{"formula": "rhombohedral ordered InAl0.75Ga0.25Se3", "sg": "R3, rhombohedral", "case": "neutral missing indium atom (site 1 of 4), 40-atom supercell", "xc": "PBE", "remark": "doubtful: the moment doesn't fit the electron count, so bands are partly filled on this k-mesh", "net spin moment of the cell [μB]": 1.384, "largest spin moment on one atom [μB]": 0.146}
{"formula": "trigonal AlGa4InN6", "sg": "P3m1, trigonal", "case": "neutral missing nitrogen atom (site 2 of 6), 36-atom supercell", "xc": "PBE", "remark": "doubtful", "net spin moment of the cell [μB]": 0.125, "largest spin moment on one atom [μB]": 0.016}
{"formula": "2H-MoSe2", "sg": "P63/mmc", "case": "Sb substituting for Mo, 1 in 8", "xc": "rev-vdW-DF2", "net spin moment of the cell [μB]": 0.988, "largest spin moment on one atom [μB]": 0.234}
{"formula": "tetragonal ordered Ba0.5Sr0.5TiO3", "sg": "P4mm, tetragonal", "case": "neutral missing oxygen atom (site 4 of 4), 30-atom supercell", "xc": "optB88-vdW+U", "remark": "doubtful: the moment doesn't fit the electron count, so bands are partly filled on this k-mesh", "net spin moment of the cell [μB]": 1.125, "largest spin moment on one atom [μB]": 0.163}
{"formula": "BiSbSe2Te", "case": "I substituting for Se (next to 1 Bi and 2 Sb) in a sheet, 1 in 8", "xc": "PBE+D3", "remark": "doubtful", "net spin moment of the cell [μB]": 0.000, "largest spin moment on one atom [μB]": 0.000}
{"formula": "hexagonal ordered GaSe0.5S0.5", "sg": "P-6m2, hexagonal", "case": "phosphorus at the sulfur position, 12.5% P doping", "xc": "r2SCAN+D3(BJ)", "remark": "doubtful: the moment doesn't fit the electron count, so bands are partly filled on this k-mesh", "net spin moment of the cell [μB]": 0.553, "largest spin moment on one atom [μB]": 0.084}
{"formula": "rhombohedral ordered Sc0.5Ga0.5N", "sg": "R-3m, rhombohedral", "case": "germanium at the gallium position, 1-in-7 replacement", "xc": "HSE06", "remark": "doubtful", "net spin moment of the cell [μB]": 0.250, "largest spin moment on one atom [μB]": 0.050}
{"formula": "trigonal GeSi5", "sg": "P3m1, trigonal", "case": "neutral missing germanium atom (site 2 of 2), 48-atom supercell", "xc": "revPBE", "remark": "doubtful", "net spin moment of the cell [μB]": 0.206, "largest spin moment on one atom [μB]": 0.027}
{"formula": "monoclinic As4Li7V", "sg": "C2/c, monoclinic", "case": "tellurium at the arsenic position (site 2 of 2), 1-in-8 replacement", "xc": "MS2", "net spin moment of the cell [μB]": 1, "largest spin moment on one atom [μB]": 1.138}
{"formula": "CrGaO3", "sg": "R3c", "case": "Ge substituting for Ga, 12.5% Ge", "xc": "LDA", "net spin moment of the cell [μB]": 25, "largest spin moment on one atom [μB]": 3.193}
{"formula": "trigonal AsIn3P2", "sg": "P3m1, trigonal", "case": "neutral missing arsenic atom, 24-atom supercell", "xc": "r2SCAN", "remark": "doubtful: the moment doesn't fit the electron count, so bands are partly filled on this k-mesh", "net spin moment of the cell [μB]": 0.556, "largest spin moment on one atom [μB]": 0.039}
{"formula": "S3Sb2", "case": "iodine at the sulfur position (6-fold site) in a sheet, doped with 3.7% iodine, biaxially strained in-plane by -0.5%", "xc": "PBE+D3", "remark": "doubtful", "net spin moment of the cell [μB]": 0.038, "largest spin moment on one atom [μB]": 0.002}
{"formula": "trigonal GaIn5N6", "sg": "P31m, trigonal", "case": "mercury at the indium position (site 2 of 2), 1-in-15 replacement", "xc": "r2SCAN", "remark": "doubtful: the moment doesn't fit the electron count, so bands are partly filled on this k-mesh", "net spin moment of the cell [μB]": 0.778, "largest spin moment on one atom [μB]": 0.097}
{"formula": "cubic ClNa3O", "sg": "Pm-3m, cubic", "case": "tellurium at the chlorine position, 1-in-8 replacement", "xc": "r2SCAN", "net spin moment of the cell [μB]": 1, "largest spin moment on one atom [μB]": 0.207}
{"formula": "monoclinic In2O7Si2", "sg": "C2/m, monoclinic", "case": "antimony at the silicon position, 1-in-6 replacement", "xc": "PBEsol", "net spin moment of the cell [μB]": 0.926, "largest spin moment on one atom [μB]": 0.168}
{"formula": "cubic GeHfO4", "sg": "F-43m, cubic", "case": "gallium at the hafnium position, 1-in-4 replacement", "xc": "PBEsol", "net spin moment of the cell [μB]": 1, "largest spin moment on one atom [μB]": 0.179}